NH4⁺-assisted In–O cleavage by aqueous HF2⁻ in the In(OH)2(H2O)-OIn(OH)2(H2O) model of In2O3, 3 further explicit waters, etchant at 1 mol/L, its parts already together, a path on which the metal first binds the new group by ωB97M-V/C-PCM//B3LYP-D4 (remark: this method missed its lab check; rough, as its top isn't a saddle; the metal has fewer neighbors than in many solids, so may react far more easily than its film; the metal may hold too few waters; ωB97M-V's barriers on metals are below measured ones; forms with a further bridge, which can be much lower, were left out) → Gibbs energy barrier at 25 °C (largest rise from the reactants or any minimum reached first) 58.7 kJ/mol, log10 of the Eyring rate per bond in s⁻¹ (25 °C, 1 mol/L of preassociated etchant) 2.5
H2O2-induced oxidation in water of the In–As linkage in an In(OH)2(H2O)–AsH2 cluster representing InAs, 3 further explicit waters, etchant at 1 mol/L, an alternative to the lowest path found, multistep oxidation by r²SCAN-D4/SMD//B3LYP-D4 (remark: this method missed its lab check; the metal has fewer neighbors than in many solids, so may react far more easily than its film; the metal may hold too few waters; ωB97M-V's barriers on metals are below measured ones) → Gibbs energy barrier at 25 °C (largest rise from the reactants or any minimum reached first) 79.4 kJ/mol